DFT (LDA) run on Fe2 I2 O4 Sr3 (I4/mmm, no. 139) finished: net magnetic moment = 0.61 μB/atom
TM run on Co3 Fe2 Ga1 (P-3m1, no. 164) finished: net magnetic moment = 1.64 μB/atom
DFT-r2SCAN run on Al2 Co5 Ni1 (I4/mmm, no. 139), in the unit cell of Fe2Co5Ni finished: net magnetic moment = 0.92 μB/atom
DFT-PBEsol run on Mg7MnO8 (P4/mmm), +0.5% uniaxial strain along [110] finished: net magnetic moment = 0.31 μB/atom
DFT-HSE06 run on EuHCl (P4/nmm), -1% uniaxial strain along [110] finished: net magnetic moment = 2.33 μB/atom
DFT-PBEsol run on Mn3 Si1 (Pm-3m, no. 221) finished: net magnetic moment = 1.20 μB/atom
OFR2 run on Cr1 Hf2 N6 Nb3 (P3m1, no. 156) finished: net magnetic moment = 0.16 μB/atom
DFT-HSE06 run on TbOF (R-3m) finished: net magnetic moment = 2.00 μB/atom
BEEF-vdW run on Co4 Ga5 Rh1 (P4/mmm, no. 123), uniaxial strain ε = -0.5% along [001] finished: net magnetic moment = 0.09 μB/atom
AM05 run on Cr2AgS4 (Fd-3m), spins up-up-down-down finished: net magnetic moment = 0.00 μB/atom
DFT (LDA) run on fcc Ni finished: net magnetic moment = 0.59 μB/atom; vs experimental value: saturation moment per atom 0.6 μB (bulk)
SOGGA run on Co2Pt3Ni2 (I4mm) finished: net magnetic moment = 0.85 μB/atom